DFT results

At the r2SCAN+rVV10 level, HfZr7C3N5 (No. 8) (remark: doubtful: it includes the strain energy of another functional's geometry) shows a formation energy of -1.8 eV per atom. According to DFT-LDA, HfSnS4 (No. 74) (remark: doubtful: it includes the strain energy of another functional's geometry) has a formation energy of -1.0 eV per atom. According to DFT (PBE), CdZnS2 (R3m) has a formation energy of -0.7 eV per atom. According to PBE+D3(BJ), BiSbSeTe2 (C2/m) has a formation energy of -0.2 eV per atom. According to PBE+D3, Al2AsBi (No. 156) (remark: doubtful: it includes the strain energy of another functional's geometry) has a formation energy of -0.1 eV per atom. According to RPBE, FeSi-type ruthenium monosilicide (No. 198) (remark: doubtful: it includes the strain energy of another functional's geometry) has a formation energy of -0.6 eV per atom. When RuSi (phase not stated) is measured, the formation enthalpy is -15.9 kcal/mol (298 K). According to MACE-MPA-0 (machine-learned potential), Li2BiAsO6 (R3) has a formation energy of -1.5 eV per atom. According to PW91, lead zirconate titanate 50/50 (No. 25) has a formation energy of -2.5 eV per atom. At the PBE+D3(BJ) level, In9Ga3Se9TeS2 (No. 157) shows a formation energy of -0.5 eV per atom. At the DFT-LDA level, W3S5Se (No. 8) (remark: doubtful: it includes the strain energy of another functional's geometry) shows a formation energy of -0.9 eV per atom. At the DFT (PBE) level, Cd2ZnSSe2 (No. 119) shows a formation energy of -0.7 eV per atom. At the DFT-LDA level, a two-dimensional (2D) nanosheet of BaZrTe6 (No. 38) (thickness 1 layer) (remark: doubtful: it includes the strain energy of another functional's geometry) shows a formation energy of -0.7 eV per atom. At the PET-MAD-S 1.6 (machine-learned potential) level, ordered TaW0.5Mo1.5 (No. 38) shows a formation energy of -0.1 eV per atom. At the PBE+D3(BJ) level, NbWS4 (No. 8) shows a formation energy of -1.1 eV per atom. At the DFT (PBE) level, TaWMo2 (No. 225) (remark: doubtful: it includes the strain energy of another functional's geometry) shows a formation energy of -0.1 eV per atom. At the PBE+D3(BJ) level, Bi2Sb2SeTe5 (No. 6) shows a formation energy of -0.2 eV per atom. According to DFT (PBE), MgCdZnO3 (No. 8) (remark: doubtful: it includes the strain energy of another functional's geometry) has a formation energy of -1.7 eV per atom. According to DFT (PBEsol), PtPdGeSi (Pmn21) (remark: doubtful: it includes the strain energy of another functional's geometry) has a formation energy of -0.6 eV per atom. At the DFT (PBEsol) level, TiMoCo (No. 46) shows a formation energy of -0.2 eV per atom. According to PBE+rVV10L, Ge5Si7 (Cm) (remark: doubtful: it includes the strain energy of another functional's geometry) has a formation energy of 0.0 eV per atom. At the MACE-MPA-0 (machine-learned potential) level, 1T-platinum(IV) selenide (No. 164) (remark: doubtful: it includes the strain energy of another functional's geometry) shows a formation energy of -0.3 eV per atom. At the DFT (PBE) level, Co3Ir (Pm-3m) (remark: doubtful: it includes the strain energy of another functional's geometry) shows a formation energy of 0.1 eV per atom. At the DFT (PBE) level, CoAgGe2 (No. 26) (remark: doubtful: it includes the strain energy of another functional's geometry) shows a formation energy of 0.0 eV per atom. According to DFT-LDA, Hf3CoPd2Ge3 (No. 38) (remark: doubtful: it includes the strain energy of another functional's geometry) has a formation energy of -0.8 eV per atom.